Computed values

monoclinic ordered Ga₀.₅Al₀.₅Sb [Cm]
functional: GGA-PBEsol
formation enthalpy: 0.0 eV atom⁻¹

ScAlN2 [Pmmn]
functional: MACE-MPA-0+D3(BJ) (machine-learned potential)
volume: 10 Å³/atom

monoclinic W₄Re (100) [C2/m], 19.4 Å film
functional: EAM (force field)
surface energy per unit area: 2.9 J m-2

rhombohedral InGaZnO₄ [R3m], neutral In self-interstitial (Inᵢ), under +0.8% of biaxial strain in the (0001) plane (on the ordered crystal's own axes), 28-atom cell, from the pure elements
functional: GGA-PBE
E_f: 5.0 eV

Pt₃SeS₅, two-dimensional structure
functional: GGA-PBE
remark: doubtful
ionization potential: 6.4 eV

trigonal ordered Si₀.₅Ge₀.₂₅Sn₀.₂₅ [P3m1], neutral Sn-on-Si antisite (SnSi) (next to 3 Ge and 1 Si), 32-atom cell
functional: DFT-LDA
electronic density of states near the Fermi level (within about 0.4 eV): 0.098 states/eV per atom

rhombohedral AuCd [R-3m]
functional: optB88-vdW
remark: doubtful: it includes the strain energy of another functional's geometry
formation enthalpy: -0.1 eV atom⁻¹
measured: AuCd (phase not stated): formation enthalpy = -9.28 kcal/mol (298.15 K)

NbN, (10-10)-cut slab, about 10 Å thick, with Mo for the outermost Nb
functional: HSE
largest local magnetic moment (spin contribution): 1.176 μB